DFT results

rev-vdW-DF2 run on oxygen atom adsorbed on the Si termination of ZrSi2(021), axes c < a < b, 1.6 O atoms/nm², most stable site finished: maximum displacement of the host atoms = 0.27 Å, elastic energy of the host crystal = 0.29 eV
rev-vdW-DF2 run on N in a subsurface interstice of the Mo/Si-terminated tetragonal MoSi2(110) slab, the most weakly bound atom of an adsorbed layer of 9.3 N atoms/nm² (5 per cell), with the others left on the surface, most stable site 2.15 to 4.3 Å deep (remark: the layer reconstructs the surface, and other reconstructions may be lower) finished: magnitude of the largest host-atom displacement from all N in the simulation cell = 1.48 Å, energy cost of the host-lattice distortion caused by all N atoms in the cell together = 3.49 eV
rev-vdW-DF2 run on TS geometry for migration of atomic hydrogen into Ru(10-10), the most weakly bound atom of an adsorbed layer of 10.1 H atoms/nm² (7 per cell), with the others left on the surface, between its most stable site up to 2.15 Å deep and that 2.15 to 4.3 Å deep (remark: the saddle leads to a state with another adatom moved) finished: magnitude of the largest host-atom displacement from all H in the simulation cell = 0.14 Å, energy cost of the host-lattice distortion caused by all H atoms in the cell together = 0.49 eV
rev-vdW-DF2 run on TS geometry for migration of atomic nitrogen into Mo(100), the most weakly bound atom of an adsorbed layer of 5.0 N atoms/nm² (4 per cell), with the others left on the surface, between its most stable site up to 2.15 Å deep and that 2.15 to 4.3 Å deep finished: magnitude of the largest host-atom displacement from all N in the simulation cell = 0.47 Å, energy cost of the host-lattice distortion caused by all N atoms in the cell together = 2.28 eV